DFT results

According to r2SCAN meta-GGA, PbPaWO6 (space group P-31c) has a magnitude of e²qQ/h at the O site of 1.64 MHz and a highest nuclear quadrupole resonance frequency of oxygen of 0.475 MHz.
At the r2SCAN meta-GGA level, LaNiRhSbP (space group P4/nmm) shows a magnitude of e²qQ/h at the Ni site of 2.47 MHz, a highest nuclear quadrupole resonance frequency of nickel of 1.23 MHz, an electric field gradient V_zz at Rh of -2.86 ×10²¹ V/m², an EFG asymmetry (Rh) of 0.00, an electric field gradient V_zz at Sb of 5.42 ×10²¹ V/m² and an EFG asymmetry (Sb) of 0.00.
At the r2SCAN meta-GGA level, InGa4Sn (space group P6/mmm) shows a magnitude of e²qQ/h at the Ga site of 38.0 MHz, a highest nuclear quadrupole resonance frequency of gallium of 19.0 MHz, an electric field gradient V_zz at Sn of 2.27 ×10²¹ V/m² and an EFG asymmetry (Sn) of 0.00.
At the r2SCAN meta-GGA level, Sr3Sc2Si3O12 (space group Ia-3d) shows a magnitude of e²qQ/h at the O site of 3.90 MHz and a highest nuclear quadrupole resonance frequency of oxygen of 1.15 MHz.
At the r2SCAN meta-GGA level, K2Pd3As (space group R-3m) shows a magnitude of e²qQ/h at the As site of 45.7 MHz and a highest nuclear quadrupole resonance frequency of arsenic of 22.8 MHz.
At the r2SCAN meta-GGA level, La3Zn2Ge2 (space group Immm) shows a magnitude of e²qQ/h at the Ge site of 15.4 MHz and a highest nuclear quadrupole resonance frequency of germanium of 2.56 MHz.
At the r2SCAN meta-GGA level, Ca6MgAl (space group I4/mmm) shows a magnitude of e²qQ/h at the Al site of 1.55 MHz and a highest nuclear quadrupole resonance frequency of aluminum of 0.464 MHz.
According to r2SCAN+U, NaMgMn2O4 (space group P-1) has a magnitude of e²qQ/h at the Mg site of 6.39 MHz and a highest nuclear quadrupole resonance frequency of magnesium of 1.74 MHz.
According to r2SCAN meta-GGA, BaBiMgF7 (space group P21/c) has a magnitude of e²qQ/h at the Bi site of 110 MHz, a highest nuclear quadrupole resonance frequency of bismuth of 17.9 MHz, an electric field gradient V_zz at Mg of -1.41 ×10²¹ V/m², an EFG asymmetry (Mg) of 0.68, a magnitude of e²qQ/h at the Mg site of 6.76 MHz and a highest nuclear quadrupole resonance frequency of magnesium of 1.89 MHz.
At the r2SCAN meta-GGA level, Au2GeBi (space group Pmmn) shows a magnitude of e²qQ/h at the Bi site of 101 MHz and a highest nuclear quadrupole resonance frequency of bismuth of 16.2 MHz.
According to r2SCAN+rVV10, Gd(OH)2Br (space group P21/m) has a magnitude of e²qQ/h at the Br site of 63.2 MHz and a highest nuclear quadrupole resonance frequency of bromine of 34.7 MHz.
At the r2SCAN+rVV10 level, Zr2NbTe4 (space group C2/m) shows a magnitude of e²qQ/h at the Nb site of 25.5 MHz and a highest nuclear quadrupole resonance frequency of niobium of 3.91 MHz.
According to r2SCAN meta-GGA, Hf2VB6 (space group P6/mmm) has a magnitude of e²qQ/h at the V site of 1.11 MHz, a highest nuclear quadrupole resonance frequency of vanadium of 0.239 MHz, an electric field gradient V_zz at B of -0.44 ×10²¹ V/m², an EFG asymmetry (B) of 0.27, a magnitude of e²qQ/h at the B site of 0.430 MHz and a highest nuclear quadrupole resonance frequency of boron of 0.218 MHz.
At the r2SCAN+rVV10 level, CsCuPaTe4 (space group P21/m) shows a magnitude of e²qQ/h at the Cu site of 17.3 MHz and a highest nuclear quadrupole resonance frequency of copper of 8.88 MHz.
According to r2SCAN meta-GGA, Ti2CoIr9 (space group P4/mmm) has a magnitude of e²qQ/h at the Co site of 24.1 MHz and a highest nuclear quadrupole resonance frequency of cobalt of 5.16 MHz.
At the r2SCAN meta-GGA level, CrMnPd4Ga2 (space group P4/mmm) shows a magnitude of e²qQ/h at the Mn site of 7.99 MHz, a highest nuclear quadrupole resonance frequency of manganese of 2.40 MHz, an electric field gradient V_zz at Pd of 3.87 ×10²¹ V/m², an EFG asymmetry (Pd) of 0.22, a magnitude of e²qQ/h at the Pd site of 61.8 MHz and a highest nuclear quadrupole resonance frequency of palladium of 18.4 MHz.
At the r2SCAN+U level, MnInMoF6 (space group P-31c) shows a magnitude of e²qQ/h at the In site of 33.5 MHz, a highest nuclear quadrupole resonance frequency of indium of 5.58 MHz, an electric field gradient V_zz at Mo of 2.39 ×10²¹ V/m², an EFG asymmetry (Mo) of 0.00, a magnitude of e²qQ/h at the Mo site of 1.27 MHz and a highest nuclear quadrupole resonance frequency of molybdenum of 0.382 MHz.
At the r2SCAN meta-GGA level, CaLaON (space group Pbcm) shows a magnitude of e²qQ/h at the La site of 68.2 MHz, a highest nuclear quadrupole resonance frequency of lanthanum of 13.7 MHz, an electric field gradient V_zz at O of 1.72 ×10²¹ V/m², an EFG asymmetry (O) of 0.31, a magnitude of e²qQ/h at the O site of 1.06 MHz and a highest nuclear quadrupole resonance frequency of oxygen of 0.313 MHz.
According to r2SCAN+U+rVV10, PbInVCl6 (space group P312) has a magnitude of e²qQ/h at the Cl site of 15.9 MHz and a highest nuclear quadrupole resonance frequency of chlorine of 8.90 MHz.
At the r2SCAN+rVV10 level, Sr2CaLaTe4 (space group P2/m) shows a magnitude of e²qQ/h at the La site of 3.32 MHz and a highest nuclear quadrupole resonance frequency of lanthanum of 0.657 MHz.
At the r2SCAN meta-GGA level, Hf2MnNi3 (space group P63/mmc) shows a magnitude of e²qQ/h at the Mn site of 22.8 MHz, a highest nuclear quadrupole resonance frequency of manganese of 6.85 MHz, an electric field gradient V_zz at Ni of 1.29 ×10²¹ V/m², an EFG asymmetry (Ni) of 0.58, a magnitude of e²qQ/h at the Ni site of 5.05 MHz and a highest nuclear quadrupole resonance frequency of nickel of 2.66 MHz.
According to r2SCAN meta-GGA, SrNiRhGe2 (space group I-4m2) has a magnitude of e²qQ/h at the Ni site of 7.99 MHz, a highest nuclear quadrupole resonance frequency of nickel of 4.00 MHz, an electric field gradient V_zz at Rh of -3.03 ×10²¹ V/m², an EFG asymmetry (Rh) of 0.00, an electric field gradient V_zz at Ge of 7.44 ×10²¹ V/m² and an EFG asymmetry (Ge) of 0.54.
According to r2SCAN+U, CsCo2PuBr8 (space group R-3) has a magnitude of e²qQ/h at the Co site of 6.62 MHz and a highest nuclear quadrupole resonance frequency of cobalt of 1.42 MHz.
According to r2SCAN meta-GGA, HfCuGe (space group P63/mmc) has a magnitude of e²qQ/h at the Cu site of 3.11 MHz, a highest nuclear quadrupole resonance frequency of copper of 1.55 MHz, an electric field gradient V_zz at Ge of 3.69 ×10²¹ V/m², an EFG asymmetry (Ge) of 0.00, a magnitude of e²qQ/h at the Ge site of 17.5 MHz and a highest nuclear quadrupole resonance frequency of germanium of 2.91 MHz.
At the r2SCAN meta-GGA level, ScNi2In (space group P63/mmc) shows a magnitude of e²qQ/h at the Ni site of 4.26 MHz, a highest nuclear quadrupole resonance frequency of nickel of 2.13 MHz, an electric field gradient V_zz at In of -10.4 ×10²¹ V/m², an EFG asymmetry (In) of 0.00, a magnitude of e²qQ/h at the In site of 194 MHz and a highest nuclear quadrupole resonance frequency of indium of 32.3 MHz.
At the r2SCAN meta-GGA level, ThRuGa2 (space group P21/m) shows a magnitude of e²qQ/h at the Ru site of 196 MHz, a highest nuclear quadrupole resonance frequency of ruthenium of 58.7 MHz, an electric field gradient V_zz at Ga of -5.21 ×10²¹ V/m², an EFG asymmetry (Ga) of 0.86, a magnitude of e²qQ/h at the Ga site of 21.6 MHz and a highest nuclear quadrupole resonance frequency of gallium of 12.0 MHz.
At the r2SCAN meta-GGA level, LiGaH3 (space group P21/c) shows a magnitude of e²qQ/h at the Ga site of 25.7 MHz and a highest nuclear quadrupole resonance frequency of gallium of 14.7 MHz.
At the r2SCAN meta-GGA level, CaPtIn2 (space group Cmcm) shows a magnitude of e²qQ/h at the In site of 144 MHz and a highest nuclear quadrupole resonance frequency of indium of 23.9 MHz.
According to r2SCAN meta-GGA, LaPd2Zn3 (space group P6/mmm) has a magnitude of e²qQ/h at the Zn site of 16.5 MHz and a highest nuclear quadrupole resonance frequency of zinc of 4.52 MHz.
At the r2SCAN meta-GGA level, CsKC4N6 (space group C2/c) shows a magnitude of e²qQ/h at the K site of 1.31 MHz and a highest nuclear quadrupole resonance frequency of potassium of 0.752 MHz.
At the r2SCAN+rVV10 level, C3H11Br3InNSi (space group P21/c) shows a magnitude of e²qQ/h at the In site of 42.3 MHz, a highest nuclear quadrupole resonance frequency of indium of 6.98 MHz, an electric field gradient V_zz at Si of 7.18 ×10²¹ V/m² and an EFG asymmetry (Si) of 0.05.
According to r2SCAN+rVV10, Cu(NH3)2Br (space group C2/c) has a magnitude of e²qQ/h at the N site of 2.14 MHz, a highest nuclear quadrupole resonance frequency of nitrogen of 1.67 MHz, an electric field gradient V_zz at Br of 3.71 ×10²¹ V/m², an EFG asymmetry (Br) of 0.94, a magnitude of e²qQ/h at the Br site of 27.7 MHz and a highest nuclear quadrupole resonance frequency of bromine of 15.7 MHz.